DFT results

AlN(10-10), with one NH2 on each top Al and one H on each top N, reaction N-H* + GaMe3 → N-GaMe2* + CH4 (first ligand exchange), 0.93 nm² cell / RPBE//r²SCAN+rVV10 (remark: r2SCAN+rVV10 missed its lab check on barriers; includes a rearrangement after desorption) / overall barrier height including desorption, max(Ej − Ei) over all states i and later states j 1.47 eV
out-diffusion of carbon at the (110) face of niobium, 1.6 C atoms/nm², from the most stable subsurface site within 2.15 Å of the surface to the most stable surface site / RPBE on rescaled rev-vdW-DF2 geometries / overall energy barrier without zero-point correction 1.13 eV
clean a-HfO2, etch step (*Br)2(*O)2HfBr2 → the surface without it + HfBr4(g) (HfBr4 leaving; once the site has reacted with 4 HBr), 1.19 nm^2 surface supercell / HSE06-D3(BJ)//r²SCAN+rVV10 (remark: not checked against measurements; a lower path may exist; it's only for a move to another site; one patch of a glass that a learned potential made; other bonds change too; the saddle may be that of another motion) / highest overall barrier between any state and a later state, with the desorption step counted 2.91 eV
α-Al2O3(0001), hydroxylated, 15.3 bridging OH groups/nm², reaction O-H* + Hf(OtBu)4 → O-Hf(OtBu)3* + tBuOH (first ligand exchange), periodic surface cell, 1.37 nm² / r²SCAN+rVV10 (remark: this method missed its lab check on barriers) / energetic span δE, max(Ej − Ei) with state j after state i, desorption included 0.53 eV
outward diffusion of O at the Pd(100) surface, 1.6 O atoms/nm², from its most stable site up to 2.15 Å deep to that on the surface / rev-vdW-DF2 / overall energy barrier without zero-point correction 0.07 eV / barrier zero-point correction ΔZPE -0.02 eV / pre-exponential factor k0 of the rate coefficient at 300 °C 7.5e+12 s⁻¹
amorphous form of HfF4, ligand transfer F* + Hhfac → hfac* + HF, which hands hfac to a top Hf atom (originally bonded to 6 F), 1.39 nm^2 surface supercell / ωB97M-V//r²SCAN+rVV10 (remark: r2SCAN+rVV10 missed its lab check on barriers; a lower path may exist; one site of one small amorphous model; the product has a lower form; the saddle may be that of another motion) / highest overall barrier between any state and a later state, with the desorption step counted 1.89 eV
inward hopping of N atoms at the stepped (211) facet of Ir, 1.4 N/nm², most stable site at depth ≤ 2.15 Å → most stable site at 2.15–4.3 Å depth / RPBE on rescaled rev-vdW-DF2 geometries / overall energy barrier without zero-point correction 2.69 eV
outward diffusion of C at the Si-terminated IrSi(011) surface, axes b < a < c, 1.3 C atoms/nm², from its most stable site up to 2.15 Å deep to that on the surface / r²SCAN+rVV10 on rescaled rev-vdW-DF2 geometries (remark: not checked against measurements; a whole plane shifted sideways, so it may depend on the slab's size) / overall energy barrier without zero-point correction 0.88 eV
α-cristobalite SiO2(101) with 4.9 single Si-OH groups per nm², etch step (*NH)2(*O)SiF + HF(g) + H2O(g) → (*NH)(*O)SiF2···*NH2 + H2O(g) (HF adding across the Si-N back bond, with H2O as the proton's relay; NH in place of two of the site's O neighbours), 1.63 nm^2 surface supercell / ωB97M-V//r²SCAN+rVV10 with a CCSD(T) cluster correction (remark: r2SCAN+rVV10 missed its lab check on barriers; a better way to the gas may need less) / highest overall barrier between any state and a later state, with the desorption step counted 1.03 eV
OH-terminated a-InGaZnO4, 6.9 OH/nm², etch step *In + *OH + HCl(g) → *In-Cl + H2O(g) (HCl turning OH into H2O, with its Cl going to In), 1.16 nm^2 surface supercell / ωB97M-V//r²SCAN+rVV10 (remark: not checked against measurements; no saddle was found; one patch of a glass that a learned potential made; the barrier from the intact adsorbed state is unknown; the surface is metastable, as it has a lower form) / highest overall barrier between any state and a later state, with the desorption step counted 0.40 eV
outward diffusive transport of O at the mixed Ni–Si termination of NiSi(111), axes b < a < c, 1.3 O atoms/nm², from its most stable site up to 2.15 Å deep to that on the surface / rev-vdW-DF2 (remark: not checked against measurements; a host atom moved far off its site; metastable, as a structure with a displaced host atom lies over 1 eV lower; the saddle leads to a state with a displaced host atom) / overall energy barrier without zero-point correction 0.20 eV
O diffusion into the Al-terminated θ-CuAl2(001) surface, weakest-bound atom of a 5.5 atoms/nm² O adlayer (4 per supercell), from its preferred adsorption site to its preferred subsurface site in the top 2.15 Å, others still adsorbed / rev-vdW-DF2 (remark: not checked against measurements) / overall energy barrier without zero-point correction 1.74 eV / barrier zero-point correction ΔZPE -0.02 eV / pre-exponential factor k0 of the rate coefficient at 300 °C 6.8e+12 s⁻¹